trigonal HgGeSb2Te5 (P3m1), neutral interstitial O atom, cell size N_atoms = 36
functional: r²SCAN+rVV10
theoretical highest occupied to lowest unoccupied eigenvalue gap: 0.000 eV

InGaP2 (P3m1), neutral P-on-Ga antisite (site 1 of 3), 36-atom cell
functional: PBE+D3
remark: doubtful
M_tot per cell: 0.189 μ_B
maximum spin magnetic moment on a single atom: 0.019 μ_B

rhombohedral ordered Ga0.5Al0.5P (R3m), (11-20) face, 3.9 Å thick
functional: RPBE
remark: doubtful: it includes the strain energy of another functional's geometry
surface energy: 0.54 J/m^2

rhombohedral ZnFe2HfO6 (R3), O-site N (site 2 of 2), 1 out of 24
functional: DFT-PBE
ΔE_sub: 3.70 eV

zinc-blende BP (F-43m), (110) surface, 9.5 Å film
functional: DFT-HSE06
valence band maximum below the vacuum level: 6.09 eV

alpha-Zr (P63/mmc), (0001) surface, 10.2 Å film
functional: ADP (force field)
surface energy: 0.89 J/m^2
experiment: Zr (α (hcp), P63/mmc): mean surface energy = 1.9 J/m²

orthorhombic Al2GaAs3 (Imm2), (010) face, 6.1 Å thick
functional: DFT-PBEsol
valence band maximum below the vacuum level: 5.22 eV

monoclinic SbInSe2Te (Cm)
functional: PBE+D3(BJ)
density: 6.375 g/cc
mean nearest-neighbour (NN) spacing: 2.841 angstrom
lattice parameter a: 19.04 angstrom
cell parameter along the b axis: 4.075 angstrom
lattice parameter c: 7.070 angstrom
conventional-cell β: 97.28 degrees

Sn2SeTe (R-3m), (11-20) surface, 6.5 Å film
functional: DFT-PBEsol
surface energy: 0.51 J/m^2

trigonal MgZnSSe (P3m1), (11-20) face, 6.1 Å thick
functional: HSE06@PBE
electron affinity χ: 3.11 eV

monoclinic SnGe2SiO8 (Pm)
functional: mBJ
m_e*: 0.32 m_e

monoclinic ordered MgSe0.4Te0.6 (C2/m), neutral vacant Te site (site 2 of 2), cell size N_atoms = 40
functional: mBJ
remark: doubtful
theoretical largest gap near E_F: 1.381 eV

In3Ga2AlN6 (Cm), Si substituting for Ga (site 1 of 2), 1 in 6
functional: MACE-MPA-0 (machine-learned potential)
ΔE_sub: -1.32 eV

InAlSeTe (P3m1)
functional: rev-vdW-DF2
lattice parameter a: 4.056 angstrom
lattice parameter c: 17.12 angstrom

Hf2ZrC2N (C2/m)
functional: vdW-DF-C09
density of electronic states g(E) within roughly 0.4 eV on either side of the Fermi level: 0.209 states/eV per atom

monoclinic AlAsN2O (Cc)
functional: DFT-PBEsol
lattice parameter a: 9.366 angstrom
cell parameter along the b axis: 5.799 angstrom
lattice parameter c: 5.062 angstrom

tetragonal SrCo2As2 (I4/mmm), (101) face, 7.4 Å thick
functional: DFT-r2SCAN
vacuum work function: 4.04 eV

monoclinic Ta2Si3C5 (Cm), C-site As (site 2 of 5), 1 out of 15
functional: PW91
density of electronic states g(E) within roughly 0.4 eV on either side of the Fermi level: 0.233 states/eV per atom

TlGaGe2Te2 (R3m), neutral Te vacancy (next to 3 Tl), 24-atom cell, from the pure elements
functional: PBE+D3(BJ)
energy of formation: 0.86 eV

ScNbSe2Te2, Sc-site Sn in a sheet, Sn doping level: 25%
functional: DFT-PBEsol
vacuum work function: 5.15 eV

cubic Ca6AsNSb2 (Fm-3m)
functional: HSE06+D3(BJ)
remark: doubtful: it includes the strain energy of another functional's geometry
enthalpy of mixing ΔH_mix from the Pm-3m end members Ca3NSb and Ca3AsSb: -14.69 meV/atom

tetragonal ordered Sc0.5In0.5N (P4/mmm)
functional: DFT-PBE
maximum zone-centre vibrational frequency of the computational cell: 492.9 1/cm
enthalpy of mixing ΔH_mix from the Fm-3m end members ScN and InN: 73.88 meV/atom

orthorhombic Ta2NbC3 (Immm)
functional: DFT (LDA)
remark: doubtful: it includes the strain energy of another functional's geometry
formation enthalpy: -0.72 eV atom⁻¹

orthorhombic Pt2CoNi5 (Immm)
functional: DFT-PBEsol
remark: doubtful
magnetic moment: 0.72 μB/atom